Calculated properties

Task: estimate the PBEsol on r²SCAN+rVV10 geometries result for an antipolar Pbca Hf0.5Zr0.5O2 (001) slab in vacuum (6 cation layers) (indices defined for lattice constants 10.0, 5.2, 5.1 Å, hafnium and zirconium occupying alternate planes, double-sided adsorption with 2 HF per side in a 53 Å² cell) (remark: not checked against measurements; the bare film is only metastable).
Answer: reaction energy per HF taken up by the bare film (negative if exothermic) -2.651 eV

Q: What does HSE06 ΔSCF on r²SCAN+rVV10 geometries give for a C atom (bonded to 2 H, N and C) of intact adsorbed BuNH2 on hydroxylated anatase TiO2(001), with 4.7 terminal OH per nm² (coverage 0.78 per nm²) (remark: not checked against measurements; the real surface's full reconstruction is left out; at best metastable, as a reacted form is lower)?
A: The core-level C 1s binding-energy shift (relative to C bonded to 2 H, N and C in gaseous BuNH2) is 0.21 eV.

Q: What does r²SCAN+rVV10//rev-vdW-DF2 give for the reaction Ni(CH2CHCH2)Cp(g) → Ni(s) + CpH(g) + 1/3 CH3CHCH2(g) + C2H2(g) (remark: this method missed its lab check, putting depositions too far uphill)?
A: The ΔEel for the reaction is 1.82 eV, the thermodynamic driving force as ΔG of reaction at 200 °C, each gas at 1 bar is 0.69 eV, the thermodynamic driving force as ΔG of reaction at 300 °C, each gas at 1 bar is 0.48 eV and the thermodynamic driving force as ΔG of reaction at 400 °C, each gas at 1 bar is 0.27 eV.

Task: estimate the PBEsol result for the step along [011] on the (100) surface of cubic Pt (#225) (8-fold coordinated Pt atom (neighbors within 3.32 Å) on the stepped (5 -1 1) surface with 6.9 Å wide terraces and unreconstructed single-layer steps).
Answer: outward relaxation perpendicular to the vicinal surface relative to the bulk-terminated position -0.05 Å, average relative bond-length change Δd/d_bulk -1.3 % and εd − EF (occupied states only) -2.70 eV

Task: estimate the PBE0-D3(BJ) result for the gas-phase reaction AlMeCl2 + NH3 → AlMeCl(NH2) + HCl (remark: not checked against measurements).
Answer: reaction entropy change at 298 K, 1 bar -9 J/(mol K)

Q: What does r²SCAN+rVV10 give for the reaction Zn-O + NH3 → Zn-NH2 + H-O of one molecule with one Zn-O bond in amorphous InGaZnO4 (at one 1.95 Å bond picked for a low transition state and for a low product, with the attacked Zn bonded to 4 O, and the leaving O to 2 Zn, 1 Ga and 1 In at angles of 90°, 104° and 157° to the bond) (remark: not checked against measurements; a learned potential made the glass; other bonds change too; the search is unsure in glasses with a metal)?
A: The insertion energy of the intact molecule from the gas phase to a site beside the bond in the empty glass is -0.87 eV.

Task: estimate the HSE06 result for a vacancy of O next to interstitial H in monoclinic HfO2 (P21/c) (on the O site with 3 Hf neighbours at a mean 2.08 Å, net spin 1 μB at charge +2 and 0 μB at charge +1, in a metastable form at charge +1) (remark: one charge is never the lowest (negative U); the pair isn't bound at some charges; such energies were too low in their lab check).
Answer: classical (Franck-Condon) emission energy for radiative electron capture at charge +2 0.73 eV and vertical optical transition energy for electron ionization at q = +1 2.81 eV

Task: estimate the ωB97M-V/SMD//B3LYP-D4 result for the intermediate in the aqueous cleavage of the Si-O bond of Si(OH)3-OSO2OH (a cluster model of SiO2 in sulfuric acid) by OH⁻ with N(CH3)4⁺ (3 further explicit waters, etchant at 1 mol/L, its parts already together, associative path; at this point: adduct).
Answer: Wiberg bond order (WBO) of the silicon–oxygen bond to the leaving group 0.51, central Si atomic charge (IAO) 1.87 e and IAO partial charge of the leaving oxygen atom -0.96 e

Task: estimate the rev-vdW-DF2 result for gaseous Ga2(C5H9O2)2(C4H9)4 (C5H9O2 has SMILES [O-]CC1CCCO1, C4H9 has SMILES [CH2-]C(C)C) (from the crystal with space group P-1, 1 formula unit per primitive cell, hypothetical packing copied from the Al analogue).
Answer: electric dipole moment 0.00 D, lowest harmonic vibrational frequency 16 cm⁻¹, average gallium–oxygen bond length 2.235 Å and average gallium–carbon bond length 1.985 Å

Q: What does ωB97M-V/SMD//B3LYP-D4 with 12 explicit outer waters and a learned potential's vibrations give for the aqueous conversion of [Ba(OH)2(H2O)6] (dodecahedral, singlet) to [Ba(OH)2(H2O)5] (capped trigonal prismatic, singlet) (reaction balanced with liquid water) (remark: not checked against measurements; unsure by about 10 kJ/mol)?
A: The ΔG⦵ at 25 °C is 21.0 kJ/mol.

Q: What does RPBE//rev-vdW-DF2 give for the dissociation of adsorbed CH3CH2I into adsorbed CH3CHI and H on I-precovered Ru(0001) (4.9 I atoms per nm²) (A = 1.02 nm²) (remark: the reactant is unbound in this method, so this means little)?
A: The energy barrier for the surface reaction from the adsorbed initial state is 1.56 eV.

Q: What does r²SCAN+rVV10 give for a free-standing 5-cation-layer film of hexagonal P-3m1 La2O3 with (10-10) faces (bare slab, Miller indices for a 3.9 × 3.9 × 6.1 Å cell) (remark: not checked against measurements)?
A: The surface stress component parallel to the 3.93 Å lattice vector (positive = tensile) is 3.48 N/m, the surface stress f⊥ (perpendicular to the 3.93 Å cell edge, positive for tension) is -0.81 N/m and the surface shear stress magnitude along the 3.93 Å cell vector is 0.36 N/m.